DFT-PBE gives Ti2CrN3 in Immm a N(E) within ~0.4 eV of E_F of 0.373 states/eV per atom, a spin polarization near the Fermi level of -11.45 % and a largest on-site spin moment of 2.448 μB. DFT-PBE predicts that TaWMoP3 in P-6m2 (P-6m2 order with 0% unlike pairs) has a N(E) within ~0.4 eV of E_F of 0.375 states/eV per atom. DFT-r2SCAN predicts that In5TlBi6 in P-4m2 (remark: doubtful) has a N(E) within ~0.4 eV of E_F of 0.285 states/eV per atom. optB86b-vdW predicts that Sn6SiC5 in Cm (at 6 GPa) has a N(E) within ~0.4 eV of E_F of 0.262 states/eV per atom. DFT-PBEsol predicts that MnTe in Cmcm has a N(E) within ~0.4 eV of E_F of 0.642 states/eV per atom and a largest on-site spin moment of 3.652 μB. When MnTe (NiAs type, P63/mmc) is measured, the ordered moment is 5 μB (for Mn). DFT-PBEsol gives TaAlN2 in P-6 a N(E) within ~0.4 eV of E_F of 0.209 states/eV per atom. DFT (LDA) gives WCo2Ni2Si7 in R3m (+1% biaxial strain in the (0001) plane) a N(E) within ~0.4 eV of E_F of 0.350 states/eV per atom. DFT-PBEsol predicts that V2STe2 in P-6m2 (spins ferromagnetic) has a N(E) within ~0.4 eV of E_F of 0.655 states/eV per atom, a spin polarization near the Fermi level of -28.47 % and a largest on-site spin moment of 1.005 μB. DFT-PBE predicts that Nb7CrN8 in P-3m1 (on the lattice of Mo7CrN8) has a N(E) within ~0.4 eV of E_F of 0.365 states/eV per atom. DFT-PBE predicts that ZrP2 in Pnma has a N(E) within ~0.4 eV of E_F of 0.174 states/eV per atom. DFT-PBE predicts that Ge4Si5C3 in P3m1 (at 6 GPa) (remark: doubtful) has a N(E) within ~0.4 eV of E_F of 0.147 states/eV per atom. GFN1-xTB (tight binding) gives NbPt3S6Se2 in P2/m (-2% biaxial strain in the (100) plane) a N(E) within ~0.4 eV of E_F of 0.655 states/eV per atom, a strain energy E_s of 0.543 meV per atom and a mean biaxial stress (tension positive) of -0.274 GPa. DFT-PBEsol gives ZrTa2C3 in C2/m (C2/m order with 50% unlike pairs) a N(E) within ~0.4 eV of E_F of 0.294 states/eV per atom. PBE+U predicts that AuO2 in Fd-3m (remark: doubtful) has a N(E) within ~0.4 eV of E_F of 0.903 states/eV per atom. DFT-PBEsol gives RuAl5Cu in P-6m2 a N(E) within ~0.4 eV of E_F of 0.446 states/eV per atom. DFT (LDA) predicts that spinel HgCr2S4 (-1% uniaxial strain along [001]) has a N(E) within ~0.4 eV of E_F of 0.111 states/eV per atom, a spin polarization near the Fermi level of 31.21 % and a largest on-site spin moment of 2.970 μB. As measured, unstrained HgCr2S4 (Fd-3m) has an ordered moment of 2.71 μB (for Cr, 4.2 K). r2SCAN+rVV10 gives Ta2NbMoSe8 in Imm2 (+3.6% biaxial strain in the (010) plane) (remark: doubtful) a N(E) within ~0.4 eV of E_F of 0.561 states/eV per atom. rSCAN gives CoAgGa in P3m1 (spins ferromagnetic) a N(E) within ~0.4 eV of E_F of 0.481 states/eV per atom, a spin polarization near the Fermi level of -30.37 % and a largest on-site spin moment of 1.696 μB. DFT (LDA) predicts that ReSSe in P3m1 has a N(E) within ~0.4 eV of E_F of 0.680 states/eV per atom. PW91 predicts that CuSO4 in Pmn21 has a N(E) within ~0.4 eV of E_F of 0.367 states/eV per atom. DFT-r2SCAN predicts that InGaBSb3 in Cm has a N(E) within ~0.4 eV of E_F of 0.086 states/eV per atom. DFT-r2SCAN gives TaNb5C3N3 in Cm a N(E) within ~0.4 eV of E_F of 0.370 states/eV per atom. DFT-PBE predicts that TaW3GeSi7 in Cm (+4.5% uniaxial strain along [010]) (remark: doubtful: the average over energy may be far from the value at the Fermi level itself, and can even change the other way) has a N(E) within ~0.4 eV of E_F of 0.214 states/eV per atom. DFT-r2SCAN predicts that NbSSe in P-3m1 (P-3m1 order with 10% unlike pairs) (remark: doubtful) has a N(E) within ~0.4 eV of E_F of 0.666 states/eV per atom.